Simulation summary

When CuAu-ordered CuGaS2 in P-4m2 (carriers: electrons) is calculated with PBEsol, with HSE06's band energies, the best-axis electron mobility from a full-matrix-element calculation is 910 cm²/(V s), the basal-plane electron mobility (tetragonal, trigonal or hexagonal crystal) is 860 cm²/(V s), the μe along c is 910 cm²/(V s), the electron mobility weighted by the density-of-states effective mass to the power 3/2 is 79 cm²/(V s), the electron momentum relaxation time is 110 fs and the abs(S) at ne = 10¹⁸ cm⁻³ (same model) is 250 μV K⁻¹.

When BaCdAsI in P-3m1 (carriers: electrons) is calculated with PBEsol, with HSE06's band energies, the best-axis electron mobility from a full-matrix-element calculation is 360 cm²/(V s), the basal-plane electron mobility (tetragonal, trigonal or hexagonal crystal) is 360 cm²/(V s), the electron mobility μn parallel to c (tetragonal, trigonal or hexagonal symmetry) is 0 cm²/(V s), the electron mobility weighted by the density-of-states effective mass to the power 3/2 is 68 cm²/(V s), the electron momentum relaxation time is 24 fs and the abs(S) at ne = 10¹⁸ cm⁻³ (same model) is 350 μV K⁻¹.

When PbBiTeI3 in P3m1 (carriers: electrons) is calculated with PBEsol, with HSE06's band energies, the best-axis electron mobility from a full-matrix-element calculation is 130 cm²/(V s), the basal-plane electron mobility is 130 cm²/(V s), the electron mobility μn parallel to c (tetragonal, trigonal or hexagonal symmetry) is 9 cm²/(V s), the electron mobility weighted by the density-of-states effective mass to the power 3/2 is 47 cm²/(V s), the electron momentum relaxation time is 22 fs and the abs(S) at ne = 10¹⁸ cm⁻³ (same model) is 430 μV K⁻¹.

When 2H-LiTaSe2 (carriers: electrons) is calculated with PBEsol, with HSE06's band energies, the best-axis electron mobility from a full-matrix-element calculation is 200 cm²/(V s), the basal-plane electron mobility (tetragonal, trigonal or hexagonal crystal) is 160 cm²/(V s), the electron mobility μn parallel to c (tetragonal, trigonal or hexagonal symmetry) is 200 cm²/(V s), the weighted electron mobility is 320 cm²/(V s), the electron momentum relaxation time is 46 fs and the abs(S) at ne = 10¹⁸ cm⁻³ (same model) is 490 μV K⁻¹.